DFT results

r2SCAN+rVV10 run on rhombohedral Sr3(BO3)2 (space group No. 167) finished: mean mass of the heavier carrier = 2.82 mₑ, ratio of the heavier carrier's mean mass to the lighter one's = 5.85
DFT-r2SCAN run on monoclinic Si3P2 (space group No. 11) finished: mean mass of the heavier carrier = 0.67 mₑ
r2SCAN+rVV10 run on Sr2GaNbO6 (space group R-3m) finished: mean mass of the heavier carrier = 2.18 mₑ, ratio of the heavier carrier's mean mass to the lighter one's = 2.38
DFT-r2SCAN run on rhombohedral KSnAs3O6 (space group No. 146) finished: mean mass of the heavier carrier = 6.37 mₑ, ratio of the heavier carrier's mean mass to the lighter one's = 5.21